LiBC (P6_3/mmc), (0001) surface plane
functional: DFT (r2SCAN)
remark: may be polar
surface energy: 2.09 J/m2

La3Zn3Ge2SbO14 (P321), (11-21) surface
functional: DFT (r2SCAN)
surface energy: 1.03 J/m2

PbYO (P4/nmm), (101) surface
functional: DFT (r2SCAN)
surface energy: 0.80 J/m2

Rh4Hf3Te4 (P-43m), (210) surface plane
functional: DFT (r2SCAN)
remark: may be polar
surface energy: 1.28 J/m2